DFT results

- Mo (molybdenum) (Im-3m, no. 229), Au impurity on the (110) surface, surface: vicinal (5 4 -1) (no reconstruction), step-edge direction: [1-11], terrace width: 11.5 Å, coverage: 1 Au per 8.1 Å of step: r2SCAN+rVV10 on rescaled PBEsol geometries (remark: this method missed its lab check) binding energy to the step (from its best terrace site to its best step site, positive if it gathers at steps) 0.31 eV, change in the step energy per length (on moving the Au from the terrace to the step) -38 meV/Å, log10 of the ratio of its best step site's occupancy to its best terrace site's (dilute Boltzmann estimate at 25 °C) 5.3, log10 of the ratio of its best step site's occupancy to its best terrace site's (dilute Boltzmann estimate at 200 °C) 3.3, log10 of the ratio of its best step site's occupancy to its best terrace site's (dilute Boltzmann estimate at 400 °C) 2.4
- RuAl (ruthenium monoaluminide) (Pm-3m, no. 221), F atom adsorption on the (110) surface, surface: vicinal (5 4 -1) (no reconstruction), step-edge direction: [1-11], terrace width: 10.9 Å, coverage: 1 F per 10.3 Å of step: GGA-PBEsol (remark: the same calculation in r2SCAN+rVV10 missed its lab check) binding energy to the step (from its best terrace site to its best step site, positive if it gathers at steps) 0.69 eV, change in the step energy per length (on moving the F from the terrace to the step) -67 meV/Å, log10 of the ratio of its best step site's occupancy to its best terrace site's (dilute Boltzmann estimate at 25 °C) 11.7, log10 of the ratio of its best step site's occupancy to its best terrace site's (dilute Boltzmann estimate at 200 °C) 7.4, log10 of the ratio of its best step site's occupancy to its best terrace site's (dilute Boltzmann estimate at 400 °C) 5.2
- Cu (Fm-3m), solute Ge on the (111) surface, unreconstructed, with the A step (close-packed, with a square microfacet), on the vicinal (557) surface with terraces 12.4 Å wide, one Ge per 7.6 Å of step: r2SCAN+rVV10 on rescaled PBEsol geometries (remark: this method missed its lab check; sensitive to the k-mesh) binding energy to the step (from its best terrace site to its best step site, positive if it gathers at steps) 0.14 eV, change in the step energy per length (on moving the Ge from the terrace to the step) -19 meV/Å, log10 of the ratio of its best step site's occupancy to its best terrace site's (dilute Boltzmann estimate at 25 °C) 2.4, log10 of the ratio of its best step site's occupancy to its best terrace site's (dilute Boltzmann estimate at 200 °C) 1.5, log10 of the ratio of its best step site's occupancy to its best terrace site's (dilute Boltzmann estimate at 400 °C) 1.1
- Co (cobalt metal) (Fm-3m, no. 225), C atom adsorption on the (111) surface, unreconstructed stepped (332) slab, type-B close-packed step edge with a triangular microfacet, terraces 11.3 Å across, 7.3 Å of step per C atom: r2SCAN+rVV10 on rescaled PBEsol geometries (remark: this method missed its lab check; a single point with large forces left, so relaxing it would change the energy) binding energy to the step (from its best terrace site to its best step site, positive if it gathers at steps) 0.61 eV, change in the step energy per length (on moving the C from the terrace to the step) -81 meV/Å, log10 of the ratio of its best step site's occupancy to its best terrace site's (dilute Boltzmann estimate at 25 °C) 10.2, log10 of the ratio of its best step site's occupancy to its best terrace site's (dilute Boltzmann estimate at 200 °C) 6.4, log10 of the ratio of its best step site's occupancy to its best terrace site's (dilute Boltzmann estimate at 400 °C) 4.5
- Rh (Fm-3m), adsorbed atomic Cl on the (111) surface, unreconstructed, with the B step (close-packed, with a triangular microfacet), on the vicinal (332) surface with terraces 12.3 Å wide, one Cl per 8.0 Å of step: GGA-PBEsol (remark: the same calculation in r2SCAN+rVV10 missed its lab check) binding energy to the step (from its best terrace site to its best step site, positive if it gathers at steps) 0.19 eV, change in the step energy per length (on moving the Cl from the terrace to the step) -24 meV/Å, log10 of the ratio of its best step site's occupancy to its best terrace site's (dilute Boltzmann estimate at 25 °C) 3.3, log10 of the ratio of its best step site's occupancy to its best terrace site's (dilute Boltzmann estimate at 200 °C) 2.1, log10 of the ratio of its best step site's occupancy to its best terrace site's (dilute Boltzmann estimate at 400 °C) 1.5
- NiAl (Pm-3m), adsorbed atomic N on the (110) surface, unreconstructed, with the step along [1-11], on the vicinal (5 4 -1) surface with terraces 10.5 Å wide, one N per 9.9 Å of step: r2SCAN+rVV10 on rescaled PBEsol geometries (remark: this method missed its lab check) binding energy to the step (from its best terrace site to its best step site, positive if it gathers at steps) 0.21 eV, change in the step energy per length (on moving the N from the terrace to the step) -21 meV/Å, log10 of the ratio of its best step site's occupancy to its best terrace site's (dilute Boltzmann estimate at 25 °C) 3.5, log10 of the ratio of its best step site's occupancy to its best terrace site's (dilute Boltzmann estimate at 200 °C) 2.2, log10 of the ratio of its best step site's occupancy to its best terrace site's (dilute Boltzmann estimate at 400 °C) 1.5